DFT results

At the r²SCAN level, SiC (P63mc) (4H polytype, in biaxial tension in (10-10), equal strains in the plane, free along its normal) shows a lowest phonon frequency at 10% biaxial strain (small-supercell wavevectors, translational modes excluded, negative if imaginary) of 5.53 THz and a lowest phonon frequency at 14% biaxial strain (small-supercell wavevectors, translational modes excluded, negative if imaginary) of 5.24 THz. According to rev-vdW-DF2, CH3C(C)CCH3(a) → CH3C(C)CCH2(a) + H(a) on the (110) face of CsCl-prototype RuSi terminated by both Ru and Si has a C–H distance in the transition state, breaking bond of 1.68 Å, an absolute value of the transition-state imaginary frequency, frozen slab of 693 cm-1, a net Bader charge of the adsorbate at the transition state of -1.83 e and a change in forward activation energy on including zero-point energy of -0.14 eV. According to r²SCAN, cleavage through a sheet of N on Si sites in the (111) plane of Si (Fd-3m) (1.95 N per nm² or 1 per 4 primitive cells of the plane, neutral cell, cut between atomic planes 2.36 Å apart) has a maximum atomic moment m_max at a rigid cleavage opening of 0.25 Å of 0.15 μB, a maximum atomic moment m_max at a rigid cleavage opening of 0.45 Å of 0.11 μB, a maximum atomic moment m_max at a rigid cleavage opening of 0.49 Å of 0.10 μB, a maximum atomic moment m_max at a rigid cleavage opening of 0.9 Å of 0.14 μB, a maximum atomic moment m_max at a rigid cleavage opening of 1.4 Å of 0.24 μB and a maximum atomic moment m_max at a rigid cleavage opening of 2.2 Å of 0.26 μB. According to r2SCAN+rVV10//rev-vdW-DF2, *CH3CH2OH → *CH3CH2O + *H over W(110) (remark: the same calculation in rev-vdW-DF2 missed its lab check) has a forward barrier Ea,fwd, referenced to the adsorbed reactant of 0.31 eV and a transition-state energy referenced to the vapor-phase reactant of -0.83 eV. At the r2SCAN on r2SCAN+rVV10 geometries level, a surface Ru atom (bonded to 9 Ru, and to O and C of the adsorbate; 1.2 Å below the adsorbate-free surface's top heavy atom; one of 2 alike) beside intact adsorbed CoCp(CO)2 on (2×2)-O_hcp/Ru(0001) at θ_O = 0.25 (surface coverage 0.99 nm⁻²) shows a net Bader charge of the ruthenium atom in the ground state of 0.19 e and a Bader charge of Ru with the core hole (hole charge included) of -0.12 e. At the r2SCAN+rVV10 level, a reorganized amorphous SiO2 surface with OH termination after HCl adsorption to a coverage of 5.5 nm⁻² (1.45 nm² surface cell) (remark: a rebuilt layer, which a real surface needn't reach; from a provisional projection; one patch of a glass that a learned potential made) shows an initial-state average ICOHP of the back bonds to O left unbroken, for surface Si that gains 1 added Cl neighbors of -8.77 eV and a mean ICOHP of remaining silicon–oxygen back bonds after the modification at surface Si attached to 1 added Cl of -8.81 eV. According to HSE06-D3(BJ)//r2SCAN+rVV10, the reaction Si* + F* + SiCl4(g) → SiCl* + SiFCl3(g) at a top Si atom (originally bonded to 3 N and 1 F) on (0001)-oriented β-Si3N4 with a mixed surface termination of F (6.0 per nm²) and NH (6.0 per nm²) (1.50 nm² surface cell) (remark: not checked against measurements) has a ΔE_uptake of the ligand of 0.05 eV. At the transition-state theory on r2SCAN+rVV10 level, the reaction Si-O + HCl → Si-Cl + H-O of one molecule with one Si-O bond in Si2N2O with an amorphous structure (at one 1.63 Å bond selected for low transition-state and product energies, attacked Si coordinated by 3 O and 1 N, leaving O by 2 Si, Si–O–Si angle 120°) (remark: not checked against measurements; a learned potential made the glass; may be several orders of magnitude too high; the attacked bond doesn't fully break; no tunnelling or back reaction) shows a log10 of the rate constant in s⁻¹ from the pre-reaction complex at 25 °C of 6.3 and a reaction rate per bond at 25 °C in equilibrium with a gas reservoir at 1 bar (log10 of the value in s⁻¹) of -1.1.